Calculated properties

Task: estimate the HSE06-D3(BJ)//r2SCAN+rVV10 result for an inhibitor layer of CF3COOH (bound by CF3COOH + NH2* → C2O2F3* + NH3) on amorphous Si3N4 with 4.3 NH2 and 4.3 NH per nm² (1.16 nm² cell) (remark: r2SCAN+rVV10 missed its lab check on layers' densities and losses; one patch of a glass that a learned potential made; the slab has a lower form).
Answer: reaction energy per added molecule from 0 to 0.9 per nm² -0.91 eV, reaction energy per added molecule from 0.9 to 1.7 per nm² -0.58 eV, reaction energy per added molecule from 1.7 to 2.6 per nm² -0.50 eV, reaction energy per added molecule from 2.6 to 3.4 per nm² -0.22 eV and reaction energy per added molecule from 3.4 to 4.3 per nm² 0.06 eV

Q: What does BEEF-vdW on rev-vdW-DF2 geometries give for an ordered monolayer of the alcohol C18H38O (R-OH → RO* + H*, R = octadecyl, H* on a surface anion) on TiO2(101) (anatase, clean surface) (remark: not checked against measurements; a small difference, which magnifies errors; at one density or more, protons moved, so the layer isn't quite the equation's product)?
A: The reaction energy ΔE_r per molecule inserted into the monolayer (from 2.58 to 3.45 molecules/nm², negative if downhill) is -2.5 eV and the reaction energy ΔE_r per molecule inserted into the monolayer (from 3.45 to 5.17 molecules/nm², negative if downhill) is -1.2 eV.

Task: estimate the r2SCAN+rVV10 on rev-vdW-DF2 geometries result for an ordered monolayer of the phosphonic acid C18H39O3P (R-PO(OH)2 → RPO3H* + H*, R = octadecyl, H* on a surface anion) on pristine (-111) facet of monoclinic-phase HfO2 (remark: not checked against measurements; a small difference, which magnifies errors; at one density or more, a proton has passed between the heads, so the equation gives their average form; at one density or more, protons moved, so the layer isn't quite the equation's product).
Answer: reaction energy ΔE_r per molecule inserted into the monolayer (from 2.29 to 4.58 molecules/nm², negative if downhill) -3.4 eV

Task: estimate the rev-vdW-DF2 result for an ordered monolayer of the phosphonic acid C12H24F3O3P (R-PO(OH)2 → RPO3H* + ½ H2, R = 12,12,12-trifluorododecyl) on clean Mo(110) (remark: not checked against measurements; a small difference, which magnifies errors).
Answer: reaction energy ΔE_r per molecule inserted into the monolayer (from 3.58 to 4.09 molecules/nm², negative if downhill) -3.7 eV and reaction energy ΔE_r per molecule inserted into the monolayer (from 4.09 to 4.77 molecules/nm², negative if downhill) -4.5 eV

Q: What does HSE06-D3(BJ)//r2SCAN+rVV10 give for an inhibitor layer of acetylacetone (enol) (bound by Hacac + OH* → C5H7O2* + H2O) on hydroxylated ZrO2(-111) in the monoclinic phase, with 4.5 bridging OH/nm² (1.33 nm² cell) (remark: r2SCAN+rVV10 missed its lab check on layers' densities and losses)?
A: The reaction energy per added molecule from 0 to 0.8 per nm² is -1.09 eV, the reaction energy per added molecule from 0.8 to 1.5 per nm² is -1.15 eV, the reaction energy per added molecule from 1.5 to 2.3 per nm² is -1.10 eV, the reaction energy per added molecule from 2.3 to 3 per nm² is -0.54 eV and the reaction energy per added molecule from 3 to 3.8 per nm² is 0.41 eV.

Q: What does optB88-vdW on rev-vdW-DF2 geometries give for an ordered monolayer of the alcohol C10H5F17O (R-OH → RO* + H*, R = 1H,1H,2H,2H-perfluorodecyl, H* on a surface anion) on bare α-Al2O3(0001) (remark: not checked against measurements; a small difference, which magnifies errors)?
A: The reaction energy ΔE_r per molecule inserted into the monolayer (from 2.56 to 3.41 molecules/nm², negative if downhill) is -2.7 eV.

Task: estimate the rev-vdW-DF2//r2SCAN+rVV10 result for an inhibitor layer of acetylacetone (enol) (bound by Hacac → C5H7O2* + H*) on bare C54-TiSi2(001) (1.57 nm² cell) (remark: r2SCAN+rVV10 missed its lab check on layers' densities and losses; the slab has a lower form).
Answer: reaction energy per added molecule from 0 to 0.6 per nm² -2.90 eV, reaction energy per added molecule from 0.6 to 1.3 per nm² -2.91 eV, reaction energy per added molecule from 1.3 to 1.9 per nm² -2.52 eV, reaction energy per added molecule from 1.9 to 2.6 per nm² -2.62 eV and reaction energy per added molecule from 2.6 to 3.2 per nm² 0.29 eV

Q: What does optB88-vdW//r2SCAN+rVV10 give for an inhibitor layer of hexafluoroacetylacetone (enol) (bound by Hhfac → C5HO2F6* + ½ H2) on TiN(100) (clean surface) (1.78 nm² cell) (remark: r2SCAN+rVV10 missed its lab check on layers' densities and losses; its electronic state is in doubt; the full layer is bonded otherwise than a lone molecule)?
A: The reaction energy per added molecule from 2.2 to 2.8 per nm² is -2.02 eV and the reaction energy per added molecule from 2.8 to 3.4 per nm² is 0.10 eV.

Q: What does optB88-vdW on rev-vdW-DF2 geometries give for an ordered monolayer of the phosphonic acid C11H25O3P (R-PO(OH)2 → RPO3H* + ½ H2, R = undecyl) on bare Cu(111) (remark: not checked against measurements; a small difference, which magnifies errors)?
A: The reaction energy ΔE_r per molecule inserted into the monolayer (from 3.64 to 4.55 molecules/nm², negative if downhill) is -2.8 eV and the reaction energy ΔE_r per molecule inserted into the monolayer (from 4.55 to 5.21 molecules/nm², negative if downhill) is -2.7 eV.

Task: estimate the RPBE//r2SCAN+rVV10 result for an inhibitor layer of bis(dimethylamino)dimethylsilane (bound by SiMe2(NMe2)2 → SiC4H12N* + C2H6N*) on clean W(110) (1.48 nm² cell) (remark: r2SCAN+rVV10 missed its lab check on layers' densities and losses).
Answer: reaction energy per added molecule from 0 to 0.7 per nm² -0.80 eV, reaction energy per added molecule from 0.7 to 1.3 per nm² 0.08 eV and reaction energy per added molecule from 1.3 to 2 per nm² 5.67 eV

Q: What does BEEF-vdW on rev-vdW-DF2 geometries give for an ordered monolayer of the alkene C14H25F3 (Si-H* + R-CH=CH2 → Si-CH2CH2R*, R = 12,12,12-trifluorododecyl) on H-terminated Si(111) (one H per surface Si atom) (remark: not checked against measurements; a small difference, which magnifies errors)?
A: The reaction energy ΔE_r per molecule inserted into the monolayer (from 3.13 to 3.91 molecules/nm², negative if downhill) is -1.9 eV.

Q: What does r2SCAN+rVV10 on rev-vdW-DF2 geometries give for an ordered monolayer of the phosphonic acid C18H39O3P (R-PO(OH)2 → RPO3H* + ½ H2, R = octadecyl) on clean Ta(110) (remark: not checked against measurements; a small difference, which magnifies errors)?
A: The reaction energy ΔE_r per molecule inserted into the monolayer (from 3.72 to 4.35 molecules/nm², negative if downhill) is -3.3 eV and the reaction energy ΔE_r per molecule inserted into the monolayer (from 4.35 to 5.21 molecules/nm², negative if downhill) is -4.5 eV.

Q: What does r2SCAN+rVV10 on rev-vdW-DF2 geometries give for an ordered monolayer of the sulfonic acid C4H10O3S (R-SO3H → RSO3* + H*, R = butyl, H* on a surface anion) on pristine (001) facet of monoclinic-phase WO3 (remark: not checked against measurements; a small difference, which magnifies errors; at one density or more, protons moved, so the layer isn't quite the equation's product)?
A: The reaction energy ΔE_r per molecule inserted into the monolayer (from 1.84 to 3.69 molecules/nm², negative if downhill) is -1.6 eV.

Task: estimate the optB88-vdW//r2SCAN+rVV10 result for an inhibitor layer of butanoic acid (bound by nPrCOOH → C4H7O2* + ½ H2) on clean Ru(0001) (1.57 nm² cell) (remark: r2SCAN+rVV10 missed its lab check on layers' densities and losses).
Answer: reaction energy per added molecule from 0 to 0.6 per nm² -1.58 eV, reaction energy per added molecule from 0.6 to 1.3 per nm² -1.70 eV, reaction energy per added molecule from 1.3 to 1.9 per nm² -1.69 eV, reaction energy per added molecule from 1.9 to 2.5 per nm² -1.83 eV, reaction energy per added molecule from 2.5 to 3.8 per nm² -1.70 eV and reaction energy per added molecule from 3.8 to 4.4 per nm² -1.90 eV

Q: What does ωB97M-V//r2SCAN+rVV10 give for an inhibitor layer of acetylacetone (enol) (bound by Hacac + OH* → C5H7O2* + H2O) on amorphous Ta2O5 with 4.7 OH per nm² (1.27 nm² cell) (remark: r2SCAN+rVV10 missed its lab check on layers' densities and losses; one patch of a glass that a learned potential made; the slab has a lower form)?
A: The reaction energy per added molecule from 0 to 0.8 per nm² is -0.95 eV, the reaction energy per added molecule from 0.8 to 1.6 per nm² is -0.69 eV, the reaction energy per added molecule from 1.6 to 2.4 per nm² is -0.28 eV, the reaction energy per added molecule from 2.4 to 3.1 per nm² is -0.13 eV and the reaction energy per added molecule from 3.1 to 3.9 per nm² is 0.28 eV.

Task: estimate the r2SCAN+rVV10 result for an inhibitor layer of aniline (bound by aniline + F* → C6H6N* + HF) on amorphous SiO2 with a surface F density of 4.1 nm⁻² (1.45 nm² cell) (remark: this method missed its lab check on layers' densities and losses; one patch of a glass that a learned potential made; the slab has a lower form; this layer may not form).
Answer: reaction energy per added molecule from 0 to 0.7 per nm² 0.64 eV, reaction energy per added molecule from 0.7 to 1.4 per nm² 0.37 eV, reaction energy per added molecule from 1.4 to 2.1 per nm² 0.56 eV and reaction energy per added molecule from 2.1 to 2.8 per nm² 0.57 eV

Q: What does r2SCAN+rVV10 give for an inhibitor layer of (dimethylamino)trimethylsilane (bound by SiMe3(NMe2) + H* → SiC3H9* + C2H7N) on amorphous Si2N2O surface model with NH2, OH and NH groups at respective areal densities of 1.7, 3.4 and 3.4 nm⁻² (1.18 nm² cell) (remark: this method missed its lab check on layers' densities and losses; one patch of a glass that a learned potential made; the slab has a lower form)?
A: The reaction energy per added molecule from 0 to 0.8 per nm² is -1.01 eV, the reaction energy per added molecule from 0.8 to 1.7 per nm² is -0.84 eV, the reaction energy per added molecule from 1.7 to 2.5 per nm² is -0.45 eV and the reaction energy per added molecule from 2.5 to 3.4 per nm² is 0.16 eV.

Q: What does r2SCAN+rVV10 on rev-vdW-DF2 geometries give for an ordered monolayer of the carboxylic acid C12H22O2 (R-COOH → RCOO* + H*, R = undec-10-enyl, H* on a surface anion) on bare Cu2O(111) (remark: not checked against measurements; a non-stoichiometric surface may be more stable; a small difference, which magnifies errors; at one density or more, not every molecule is bonded to the surface; at one density or more, protons moved, so the layer isn't quite the equation's product; at one density or more, includes a rearrangement of the surface)?
A: The reaction energy ΔE_r per molecule inserted into the monolayer (from 3.23 to 4.84 molecules/nm², negative if downhill) is -1.9 eV.

Q: What does rev-vdW-DF2//r2SCAN+rVV10 give for an inhibitor layer of butanethiol (bound by BuSH + OH* → C4H9S* + H2O) on hydroxylated hexagonal La2O3(0001), with 10.0 OH per nm² (1.20 nm² cell) (remark: r2SCAN+rVV10 missed its lab check on layers' densities and losses; the slab has a lower form)?
A: The reaction energy per added molecule from 5 to 5.8 per nm² is 0.17 eV and the reaction energy per added molecule from 5.8 to 6.7 per nm² is 1.28 eV.

Task: estimate the rev-vdW-DF2//r2SCAN+rVV10 result for an inhibitor layer of butanethiol (bound by BuSH → C4H9S* + ½ H2) on bare Pt(111) (1.67 nm² cell) (remark: r2SCAN+rVV10 missed its lab check on layers' densities and losses).
Answer: reaction energy per added molecule from 0 to 0.6 per nm² -1.86 eV, reaction energy per added molecule from 0.6 to 1.2 per nm² -1.90 eV, reaction energy per added molecule from 1.2 to 1.8 per nm² -1.80 eV, reaction energy per added molecule from 1.8 to 2.4 per nm² -1.77 eV, reaction energy per added molecule from 2.4 to 3.6 per nm² -1.44 eV and reaction energy per added molecule from 3.6 to 4.2 per nm² -1.54 eV

Q: What does rev-vdW-DF2 give for an ordered monolayer of the thiol C11H24S (R-SH → RS* + ½ H2, R = undecyl) on bare Ag(111) (remark: not checked against measurements; without the metal adatoms that real thiolates bind; a small difference, which magnifies errors)?
A: The reaction energy ΔE_r per molecule inserted into the monolayer (from 3.97 to 4.63 molecules/nm², negative if downhill) is -1.6 eV and the reaction energy ΔE_r per molecule inserted into the monolayer (from 4.63 to 5.56 molecules/nm², negative if downhill) is -1.4 eV.